Simulation summary

RaSr2Hg6As6 (P-31m) was studied in PET-MAD-S 1.6 (machine-learned potential), where its lowest q = 0 optical phonon frequency ν_opt (minus sign if imaginary) equals 33.05 cm⁻¹. ZnHfNbC (P2/m) was studied in PBEsol, where its lowest q = 0 optical phonon frequency ν_opt (minus sign if imaginary) equals 70.45 cm⁻¹.